DFT results

At the GGA-PBEsol level, the band of the rock of CH3 bonded to Si (mixed with the antisymmetric Si-C stretch of CH3 bonded to Si; the 3rd highest in wavenumber of 3 such; one mode per cell) at the reacting site after the step O-H* + SiMe3(NEt2) → O-SiMe2(NEt2)* + CH4 on SiO2 (amorphous, surface OH: 4.1 nm⁻²) (1.5 nm² supercell) (remark: not checked against measurements; one small patch, and a learned potential made the glass; the product may have lower forms; rough, from few k-points) shows an absolute IR intensity A per cell (E ∥ surface, both directions summed) of 0.2 km/mol.
According to rev-vdW-DF2, the band of the bend of NH bonded to two Si (mixed with the torsion of OH bonded to Si; the lower in wavenumber of 2 such; one mode per cell) at the reacting site before the step O-H* + Hf(NMe2)4 → O-Hf(NMe2)3* + HNMe2 on β-Si3N4(0001) with 6.0 OH/nm² and 6.0 NH/nm² (1.5 nm² supercell) (remark: not checked against measurements) has an out-of-plane IR intensity per cell of 6.1 km/mol.
At the r2SCAN+rVV10 level, the band of the rock of SiH3 bonded to Si (2 modes per cell) at the reacting site after the step Si2H6(g) → SiH3* + SiH3* (at the two atoms of one dimer (bare Si and bare C)) on Si(001)-2×1 with adsorbed H on all spectator sites (2.4 nm² supercell) (remark: not checked against measurements; the product may have lower forms) shows an out-of-plane IR intensity per cell of 0.0 km/mol.
According to r2SCAN+rVV10, the band of the C-H stretch of CH3 bonded to N (the highest in wavenumber of 3 such; 2 modes per cell) at the reacting site after the step SiMe3* → SiMe2* + Me* (earlier: SiMe3(NMe2) dissociates at its bond to NMe2) on bare Ru(0001) (1.0 nm² cell) (remark: not checked against measurements; the product may have lower forms) has an out-of-plane IR intensity per cell of 44 km/mol.
At the r2SCAN+rVV10 level, the band of the antisymmetric Hf-O stretch of O bonded to three Hf and Si (one mode per cell) at the reacting site after the step O-H* + SiH3(NSi2H6) → O-SiH3* + disilazane on hydroxylated monoclinic HfO2(-111) slab carrying 2.3 bridging and 2.3 terminal OH groups per square nanometer (1.3 nm² supercell) (remark: not checked against measurements; the product may have lower forms; less sure, as it couples to atoms that were held) shows an out-of-plane IR intensity per cell of 2.1 km/mol.
According to r2SCAN+rVV10, the band of the scissor of PH2 bonded to Ge (one mode per cell) at the reacting site after the step PH3(g) → PH2* + H* (at the two atoms of one dimer (bare Ge and bare Ge)) on clean (2 × 1) Ge(001) surface (2.6 nm² supercell) (remark: not checked against measurements; the product may have lower forms) has an out-of-plane IR intensity per cell of 1.7 km/mol.
At the rev-vdW-DF2 level, the band of the bend of OH bonded to two Zn (one mode per cell) at the reacting site after the step O-H* + O-SiH3* → (O)2SiH2* + H2 (earlier: SiH3(NiPr2) binds at O-H and loses NiPr2 as HNiPr2) on InGaZnO4 (amorphous, surface OH: 6.9 nm⁻²) (1.2 nm² supercell) (remark: not checked against measurements; one small patch, and a learned potential made the glass; the product may have lower forms) shows an out-of-plane IR intensity per cell of 3.4 km/mol.
At the rev-vdW-DF2 level, the band of the torsion of CH3 bonded to N (mixed with the skeletal bend at Hf bonded to three N and Si; rock of CH3 bonded to N; 4 modes per cell) at the reacting site after the step Si-H* + Hf(NMe2)4 → Si-Hf(NMe2)3* + HNMe2 on (0001) face of 4H-SiC with each surface silicon capped by a single hydrogen atom (1.0 nm² supercell) (remark: not checked against measurements; the product may have lower forms) shows an out-of-plane IR intensity per cell of 19 km/mol.
At the GGA-PBEsol level, the band of the antisymmetric Hf-N stretch of N bonded to two C and Hf (mixed with the rock of CH3 bonded to N; symmetric N-C stretch of CH3 bonded to N; 2 modes per cell) at the reacting site after the step O-H* + Hf(NMe2)4 → O-Hf(NMe2)3* + HNMe2 on Si0.5Ge0.5(100), dimers OH-terminated on Si and H-terminated on Ge, alternating sides along the row (1.2 nm² supercell) (remark: not checked against measurements; one random arrangement of the alloy; the product may have lower forms) shows an out-of-plane IR intensity per cell of 1.1 km/mol.